Calculated properties

compound, symmetry, case, method, result, experiment
ZnSb2, P4_12_12, -, HSE06, formation energy -0.11 eV per atom, -
MgMn4Be10As10, C2/m, temperature: 300, Boltzmann equation in r2SCAN, "mean width of the phonons, as a share of their frequency, in r2SCAN at 300 K 1.8 %", -
BaAgCrTeO6, R3, -, r2SCAN, largest atomic moment 2.44 μB; magnetisation 0.29 T; lead of parallel spins over the best other order 1.4 meV per magnetic atom, -
HgZnBe2S4, I-42m, -, HSE06, calculated least direct gap 3.13 eV, -
CuAgP4, P21, -, r2SCAN, calculated band gap 1.00 eV, -
Ba6CoSc2Ta3O18, R-3m, -, r2SCAN+rVV10, shear modulus 73 GPa; Young's modulus 188 GPa, -
Ta5AlGe2, I4/mcm, -, r2SCAN, density 13.39 g/cm³; energy above competing phases -28 meV/atom; cohesive energy 6.80 eV/atom; states at Fermi level 0.18 per eV per atom, -
Ga2S3, Imm2, -, r2SCAN+rVV10, density 3.65 g/cm³; energy above competing phases -33 meV/atom; cohesive energy 3.87 eV/atom, "Ga2S3 (Cc): cohesive energy = 3.92 eV per atom (heats of formation); Ga2S3 (monoclinic, wurtzite superstructure, Cc): density = 3.77 g/cm³"